Task: estimate the DFT (PBEsol) result for a neutral tin vacancy in monoclinic SnSi6 (space group C2/m) (calculated in a cell of 42 atoms) (remark: doubtful: the moment doesn't fit the electron count, so bands are partly filled on this k-mesh).
Answer: total spin magnetic moment of the cell 0.667 μB and highest spin magnetic moment among all atomic sites 0.148 μB

Task: estimate the HISS result for Fe7GaAl4 (space group P-3m1).
Answer: net magnetization 1.5 μB per atom

Q: What does TM give for a tin atom occupying an indium lattice site in a sheet of indium monosulfide (site fraction 1/18) (remark: doubtful)?
A: The E_vac − EF is 4.5 eV.

Task: estimate the PET-OMat-S+D3(BJ) (machine-learned potential) result for orthorhombic Cs2AuAs (space group Cmcm).
Answer: atomic volume 36 Å³ per atom

Task: estimate the r²SCAN50 result for a neutral hydrogen interstitial defect in rhombohedral Sr2RuRhO6 (space group R-3) (calculated in a cell of 30 atoms) (remark: doubtful).
Answer: calculated widest gap in the density of states around EF 4.365 eV and calculated energy separation between the highest filled and lowest empty states 4.365 eV

Q: What does optB88-vdW give for a sheet of Sn2PtSe6 (space group P-31m) (4 layers)?
A: The ionization energy is 5.8 eV.

Task: estimate the BLYP result for a neutral palladium vacancy (site 1 of 2) in hexagonal Pd6InSb (space group P-6m2) (24-atom host supercell, chemical potentials taken from the elemental phases) (remark: doubtful: it includes the strain energy of another functional's geometry).
Answer: formation energy -0.1 eV

Q: What does vdW-DF-cx give for trigonal InGeTe3 (space group P-31m) (remark: doubtful: the gap is so narrow that the bands may be inverted)?
A: The directionally averaged hole effective mass (harmonic mean) is 0.226 m_0.

Q: What does DFT (PBEsol) give for the (110) surface plane of monoclinic CaPSe3 (space group P21/c) (9.0 Å thick film)?
A: The conduction band minimum below the vacuum level is 4.6 eV.

Q: What does r2SCAN meta-GGA give for monoclinic ordered BeHg0.5Zn0.5Se2 (space group Cm)?
A: The directionally averaged hole effective mass (harmonic mean) is 0.375 m_0.

Task: estimate the HSE06 hybrid DFT result for a gold atom occupying a zinc lattice site in monoclinic Mg2IrZn2 (space group C2/c) (site fraction 1/12).
Answer: electronic density of states near the Fermi level (within about 0.4 eV) 0.271 states/eV per atom

Task: estimate the HSE06+D3 result for monoclinic TaCl3Br (space group C2/m).
Answer: Voigt–Reuss–Hill shear modulus 6.54 GPa, Young's modulus (Voigt–Reuss–Hill average) 16.79 GPa and νH 0.283

Task: estimate the r2SCAN meta-GGA result for a neutral calcium vacancy in tetragonal CaCu2P2 (space group I4/mmm) (calculated in a cell of 25 atoms).
Answer: average nearest-neighbor outward relaxation at the defect site -0.030 Å and maximum host-atom displacement 0.064 Å

Q: What does WC give for the (010) surface plane of monoclinic BaPd2SnSb (space group P21/m) (7.0 Å thick film) (remark: doubtful: it includes the strain energy of another functional's geometry)?
A: The surface formation energy is 0.9 J m-2.

Q: What does DFT (PBEsol) give for monoclinic Sr6SeTe5 (space group C2/m)?
A: The lowest Γ-point phonon frequency excluding acoustic modes (imaginary reported as negative) is 61.76 cm^-1.

Q: What does r²SCAN+rVV10 give for a nickel atom occupying a scandium lattice site in wolframite-type scandium tantalate (site fraction 1/8)?
A: The calculated widest gap in the density of states around EF is 1.927 eV and the calculated energy separation between the highest filled and lowest empty states is 0.524 eV.